Computed values

Formula & Symmetry & Method & Remark & Result & experimental value \\
\hline
Na5MgSnSb & #59 & derived from G₀W₀@r2SCAN (with r2SCAN's spin-orbit coupling added) & - & calculated distance of the quasiparticle gap (G₀W₀ with SOC) from 0.8 eV 0.00 eV & - \\
LiCaN & Pnma & HSE06+D3 & - & net magnetic moment μ 0.00 μB/atom & - \\
ThPtGe & #186 & r2SCAN & - & formation enthalpy -1.20 eV per atom & - \\
KTi2OTe2 & #123 & r2SCAN & - & formation enthalpy -1.67 eV per atom & - \\
RbCl3 & #205 & r2SCAN+rVV10 & - & ρ 2.55 g/cm3; energy relative to the most stable decomposition products 24 meV atom⁻¹; energy of cohesion 2.47 eV per atom & - \\
Sc2ReOs3 & P63/mmc & PBEsol & - & net magnetic moment μ 0.00 μB/atom & - \\
Pb2SiSe4 & #13 & r2SCAN, averaged at 300 K & - & average hole effective mass 0.24 m_0 & - \\
L21 YPd2In & - & PBEsol & - & formation enthalpy -0.84 eV per atom & - \\
LiBF4 & Cmcm & r2SCAN+rVV10 & - & ρ 2.68 g/cm3; energy relative to the most stable decomposition products -86 meV atom⁻¹; energy of cohesion 5.12 eV per atom & LiBF4 (P3121): density 1.967 g/cm³ \\
GaTeI & #156 & a fit to the RPA's screening (on r2SCAN's bands) & - & inverse screening length μ 1.14 Å⁻¹ & - \\
Co2Rh2CuB2 & Cmmm & r2SCAN & the magnetic order is undecided & net magnetic moment μ 0.00 μB/atom & - \\
CsGeIBr2 & #19 & r2SCAN+rVV10 & - & m_e* 0.74 m_0 & - \\
CuZnAl & #164 & r2SCAN & - & solar absorptivity of a planar surface 19 %; plasmonic quality factor −ε_1/ε_2 at 250 nm 0.91; spectral reflectance at 250 nm 59 %; visible light transmission (VLT) at 10 nm film thickness 11 %; reflectance difference between polarizations at 250 nm 3 points; ratio of the two largest principal plasma energies (smaller/larger) 1 & - \\
Rb2TiNF3 & Imm2 & r2SCAN, static, by perturbation theory & - & d_powder(ω = 0) 8.09 pm/V; zero-frequency NLO coefficient d for co-polarized fields, maximized over direction 14.60 pm/V & - \\
MoO3-II & - & r2SCAN+D4 & - & ρ 4.76 g/cm3 & MoO3 (molybdite, Pnma): density 4.72 g/cm³ (calculated from X-ray cell) \\
Pb2ZnWO6 & #160 & HSE06 & - & calculated energy gap 3.74 eV & - \\